Calculated properties

With r2SCAN, we obtain for FrTl(SO<sub>4</sub>)<sub>2</sub> [R-3] a first-neighbor distance r(S–O) of 1.45 Å, a first-neighbor distance r(Tl–O) of 2.25 Å and a first-neighbor distance r(Fr–O) of 3.18 Å.
Calculations on Ti<sub>5</sub>Mn<sub>24</sub> [I-43m] with r2SCAN yield a magnetization M of 0.00 μB per atom.